| Compound | Symmetry | Case | Method | Remark | Result |
|---|---|---|---|---|---|
| clean (110) surface of molybdenum | - | inhibitor layer of butanal (bound by butanal → C4H7O* + ½ H2), 1.54 nm² supercell | rev-vdW-DF2//r²SCAN+rVV10 | r2SCAN+rVV10 missed its lab check on layers' densities and losses | saturation density of molecules, until sites are exhausted or further molecules bind over 1.9 eV more weakly than the first 5.2 molecules per nm² |
| CoH(PF2)(PF3)2 on Al/Co-terminated CoAl(110) | - | - | RPBE//rev-vdW-DF2 | the same calculation in rev-vdW-DF2 missed its lab check; the program warned about an electronic state; some starts fell apart, so it may be short-lived | energy of formation from Co(s), HF(g), PH3(g) and H2(g) -5.21 eV |
| gas-phase reaction PEt → P + Et | - | - | a collision-limit estimate on ωB97M-V//PBE0-D3(BJ) | not checked against measurements | log₁₀ of the upper-bound high-pressure-limit rate coefficient in s⁻¹ at 200 °C -12.0; log₁₀ of the upper-bound high-pressure-limit rate coefficient in s⁻¹ at 300 °C -7.0; log₁₀ of the upper-bound high-pressure-limit rate coefficient in s⁻¹ at 400 °C -3.4 |
| the second transition state in the aqueous oxidation of the Si-Si bond of Si(GeH3)2(OH)-SiH3 (a cluster model of SiGe) by peracetic acid | - | 3 further explicit waters, etchant at 1 mol/L, multistep oxidation; at this point: Si-O forms, Si-Si breaks and O-O breaks | ωB97M-V/SMD//B3LYP-D4 | - | Wiberg bond index (WBI) for the Si-Si bond to the departing group 0.80; central Si atomic charge (IAO) 0.84 e; IAO charge on the leaving Si 0.36 e |
| CCHCHCHC adsorbed on Al/Ir-terminated IrAl(110) | - | - | rev-vdW-DF2 | - | closest C(ads)–Ir(surf) contact 2.02 Å; closest C(ads)–Al(surf) contact 2.27 Å; maximum C-C bond length within the adsorbate 1.41 Å; longest C–H bond in the adsorbed species 1.10 Å |
| oxygen vacancy near the a-Al2O3/a-InGaZn4O7 interface | - | 5.2 Å into the amorphous Al2O3 from interface 1, total charge +2, reaction: H in the O vacancy + H on a nearby anion → the vacancy + H2 | HSE06 | one path at one site in one model; an end point may not be fully relaxed; may include a change elsewhere in the stack; the path dips below its end; the reactants have a lower arrangement; the products have a lower arrangement; not checked against measurements | reaction energy -0.18 eV |
| TiN (100), bare | - | MoOF4 adsorbed on a full inhibitor layer of bis(dimethylamino)dimethylsilane (bound by SiMe2(NMe2)2 → SiC4H12N* + C2H6N*; 1.1 per nm²), less one molecule per cell,, cell footprint 1.78 nm², gas pressure set to 10 Pa | transition-state theory on optB88-vdW//r²SCAN+rVV10 | not checked against measurements; its electronic state is in doubt; with estimated vibrations | base-10 logarithm of the equilibrium fractional coverage of the intact adsorbate at 400 °C, without reactions 0.0 |
| single Ni atom on freestanding pristine monolayer 1H-NbS2 | - | - | rev-vdW-DF2 | the same calculation in r2SCAN+rVV10 missed its lab check | binding strength at the deepest site, measured from the isolated atom (positive if bound) 4.58 eV; energy at the top of the pass-through barrier, relative to the atom far from the sheet -2.15 eV; E_f at the lowest-energy site (μ_Ni = bulk Ni) 0.30 eV; formation energy of the pass-through transition state, referenced to bulk Ni 2.73 eV |
| unsupported (0001) nanosheet of 3 cation layers taken from the wurtzite polymorph of AlN (P6_3mc) | - | (2×2) cell, OH⁻(ads) on the (+) face, H⁺(ads) on the (−) face, 3 of each per 33 Å² | r²SCAN+rVV10 | not checked against measurements; sensitive to the arrangement of H | vacuum level difference between the polar faces (positive minus negative) 0.84 eV |
| α-alumina | - | F_{O}, μi = μi(pure element) for every species | HSE06 | not checked against measurements | midgap formation energy 0.61 eV; favoured charge state with the Fermi energy at the middle of the band gap 1 e; defect formation energy ΔHD,q (q = +1, EF = EV) -3.45 eV |
| amorphous In-Ga-Zn oxide (In:Ga:Zn = 1:3:6) | - | O atom (neighbours Ga at 1.82 Å (which has 4 O), Zn at 1.97 Å (5 O), In at 2.03 Å (6 O)), defect-free, quenched sample 4, 1 eV broadening, energy scale calibrated to ZnO's measured peak | r²SCAN with half a core hole | such values missed their lab check; a learned potential made the glass | O K-edge absorption onset at a cross section of 0.25 Mb 531.73 eV; center of gravity of the O K-edge absorption from 528 to 548 eV 538.94 eV; E_peak (O K-edge XAS, peak 1 of 3) 534.4 eV; hν at the 2nd of 3 O K-edge absorption maxima 537.0 eV; oxygen K-edge NEXAFS peak position (3rd peak out of 3) 543.8 eV |
| clean (110) surface of tungsten | - | HfCl4 adsorbed on a full inhibitor layer of benzotriazole (bound by benzotriazole → C6H5N3*; 2.0 per nm²), less one molecule per cell,, 1.48 nm² supercell | rev-vdW-DF2//r²SCAN+rVV10 | not checked against measurements | molecular E_ads, negative for exothermic adsorption -2.88 eV |
| loss of one F atom from adsorbed PF3 to the surface, forming PF2* and F*, on Al-terminated RuAl(100) | - | - | harmonic transition-state theory on rev-vdW-DF2 | this method missed its lab check on barriers; the saddle has no imaginary mode on a rigid slab | log10 of the reverse rate coefficient in s⁻¹ per surface site at 300 °C, for unit coverages of the reacting species 8.4; log10 γ at 300 °C, γ = reaction probability per gas-surface collision 0.0 |
| reaction Ni(PF3)4(g) + SiHCl3(g) + H2(g) → NiSi(s) + 4 PF3(g) + 3 HCl(g) | - | - | optB88-vdW//rev-vdW-DF2 | this method missed its lab check, putting depositions too far uphill | ΔE_elec of reaction 3.36 eV; ΔG_rxn (200 °C, each gas at 1 bar) 0.19 eV; ΔG_rxn (300 °C, each gas at 1 bar) -0.41 eV; ΔG_rxn (400 °C, each gas at 1 bar) -1.01 eV |
| cubic BAs | F-43m | interstitial W | HSE06 | - | nearest-neighbour W–B distance, charge state +2 2.09 Å; nearest-neighbour W–B distance, charge state +1 2.09 Å; nearest-neighbour W–B distance, charge state 0 2.07 Å |
| gaseous CFBrI2 | - | name: bromofluorodiiodomethane | ωB97M-V//ωB97X-D3(BJ) | - | ionisation energy (vertical) 9.50 eV |